Q: What does r2SCAN+rVV10 give for a KLaO2(10-14)/cubic ZnS(100) stack?
A: The work per unit area to separate the interface into two free surfaces is 1.13 J/m2, the minimum distance across the interface d_min is 1.93 Å and the interface dipole barrier is -2.40 eV.

Q: What does DFT (r2SCAN) give for Li2AcPd3 (space group P6/mmm)?
A: The B_0 is 81 GPa.

Task: estimate the r2SCAN+rVV10 with HSE06 band edges result for the SrCuAs(0001)/rhombohedral Al2O3(0001) interface.
Answer: band offset VBM(SrCuAs) − VBM(Al2O3) 5.67 eV and band offset CBM(SrCuAs) − CBM(Al2O3) -2.00 eV

Task: estimate the r2SCAN+rVV10 with HSE06 band edges result for I41/a CaMoO4(112) on P-421m AgYTe2(100), fit 2.
Answer: band offset VBM(CaMoO4) − VBM(AgYTe2) -3.84 eV and band offset CBM(CaMoO4) − CBM(AgYTe2) -0.460 eV

Q: What does r2SCAN+rVV10 give for an Au(111)/ZnCN2(110) stack?
A: The minimum distance across the interface d_min is 2.31 Å and the interface dipole barrier is -0.504 eV.

Q: What does r2SCAN+rVV10 give for a Lu2WO6(100)/Cu2ZnSnS4(100) stack?
A: The minimum distance across the interface d_min is 1.90 Å.

Q: What does r2SCAN+rVV10 give for a Hf2Si(001)/RuO2(110) stack?
A: The work per unit area to separate the interface into two free surfaces is 5.71 J/m2, the minimum distance across the interface d_min is 2.03 Å and the work function of Hf2Si minus that of RuO2 is -1.05 eV.

Task: estimate the r2SCAN+rVV10 result for a Mg2Sn(111)/As2Se3(010) stack.
Answer: work per unit area to separate the interface into two free surfaces 0.595 J/m2, minimum distance across the interface d_min 2.67 Å and interface dipole barrier -0.638 eV

Q: What does r2SCAN+rVV10 with HSE06 band edges give for the Nd2O2Te(101)/AgCd2GaS4(010) interface (remark: 4f levels left out)?
A: The band offset VBM(Nd2O2Te) − VBM(AgCd2GaS4) is 1.47 eV and the band offset CBM(Nd2O2Te) − CBM(AgCd2GaS4) is 1.41 eV.

Task: estimate the r2SCAN+rVV10 result for an ilmenite-type CaSnO3(01-12)/Sr2Ta2O7(010) stack, lattice match 2.
Answer: work per unit area to separate the interface into two free surfaces 1.10 J/m2, minimum distance across the interface d_min 2.21 Å and interface dipole barrier -0.438 eV

Q: What does r2SCAN+rVV10 give for a CaNb2O4(100)/cubic CdS(100) stack?
A: The work per unit area to separate the interface into two free surfaces is 1.32 J/m2, the minimum distance across the interface d_min is 2.44 Å and the interface dipole barrier is -1.91 eV.

Q: What does r2SCAN+rVV10 give for an Y3Ge4(001)/Sb2S3(100) stack?
A: The minimum distance across the interface d_min is 2.25 Å and the interface dipole barrier is -1.19 eV.